DFT results

Crystal  Space group  System  observed  Functional  Remark  Result
YInSc₂N₄  Cmmm  -  -  DFT-r2SCAN  -  D_calc 5.755 g/cm³; average nearest-neighbor distance 2.315 angstrom; lattice parameter a 6.519 angstrom; unit cell dimension b 9.379 angstrom; lattice parameter c 3.300 angstrom; ⟨d⟩ from the Y site to its 6 NNs 2.334 angstrom
NbHfN₂  P3̄m1  2 + 2 superlattice  -  DFT-r2SCAN  -  D_calc 11.18 g/cm³; average nearest-neighbor distance 2.221 angstrom; lattice parameter a 3.056 angstrom; lattice parameter c 11.00 angstrom; average distance d_avg from Nb to the 6 nearest atoms 2.230 angstrom; average distance d_avg from Hf to the 6 nearest atoms 2.244 angstrom
BiLaRb₂Te₂S₂  P2/m  -  -  DFT-r2SCAN  -  D_calc 4.877 g/cm³; average nearest-neighbor distance 3.118 angstrom; lattice parameter a 7.751 angstrom; unit cell dimension b 4.449 angstrom; lattice parameter c 8.720 angstrom; β angle of the conventional unit cell 108.4 °
lithium indium disulfide (LiInS₂)  R3̄m  -  LiInS2 (Pna21): density = 3.44 g/cm³ (single crystal, annealed, rose-coloured)  DFT-HSE06  -  D_calc 4.140 g/cm³; average nearest-neighbor distance 2.637 angstrom; lattice parameter a 3.738 angstrom; lattice parameter c 18.48 angstrom; ⟨d⟩ from the S site to its 6 NNs 2.652 angstrom
NiLa₂O₂  I4/mmm  -  -  DFT-r2SCAN  -  D_calc 6.018 g/cm³; average nearest-neighbor distance 2.570 angstrom; average distance d_avg from Ni to the 22 nearest atoms 3.747 angstrom
Mo₂TiZrN₄  Pmmm  -  -  DFT-r2SCAN  -  D_calc 7.716 g/cm³; average nearest-neighbor distance 2.147 angstrom; lattice parameter a 3.067 angstrom; unit cell dimension b 4.404 angstrom; lattice parameter c 6.166 angstrom; ⟨d⟩ from the Mo site to its 6 NNs 2.184 angstrom
red copper oxide (Cu₂O)  P4₃2₁2  -  Cu2O (cubic, Pn-3m): density = 6 g/cm³ (298 K)  DFT-r2SCAN  doubtful  D_calc 6.196 g/cm³; lattice parameter c 11.15 angstrom
CuTa₃  P4/mmm  -  -  DFT-r2SCAN  -  D_calc 15.28 g/cm³; average nearest-neighbor distance 2.766 angstrom; lattice parameter a 3.294 angstrom; lattice parameter c 6.072 angstrom; ⟨d⟩ from the Cu site to its 8 NNs 2.751 angstrom
C₃Si₄Ge₇  R3m  -  -  DFT-r2SCAN  -  D_calc 4.514 g/cm³; average nearest-neighbor distance 2.151 angstrom; lattice parameter a 3.641 angstrom; lattice parameter c 63.12 angstrom; ⟨d⟩ from the C site to its 4 NNs 2.138 angstrom
VLi₃Te₄  P4̄3m  -  -  DFT-HSE06  -  D_calc 3.355 g/cm³; average nearest-neighbor distance 2.593 angstrom; ⟨d⟩ from the Li site to its 4 NNs 2.760 angstrom
NiPt₂Mo  P4/mmm  -  -  DFT-r2SCAN  -  D_calc 15.84 g/cm³; average nearest-neighbor distance 2.720 angstrom; lattice parameter a 3.846 angstrom; lattice parameter c 3.861 angstrom; ⟨d⟩ from the Pt site to its 12 NNs 2.723 angstrom
Mg₃CdSe₂STe  Cm  -  -  DFT-r2SCAN  -  D_calc 3.782 g/cm³; average nearest-neighbor distance 2.558 angstrom; lattice parameter a 8.532 angstrom; unit cell dimension b 8.553 angstrom; lattice parameter c 6.052 angstrom; β angle of the conventional unit cell 90.18 °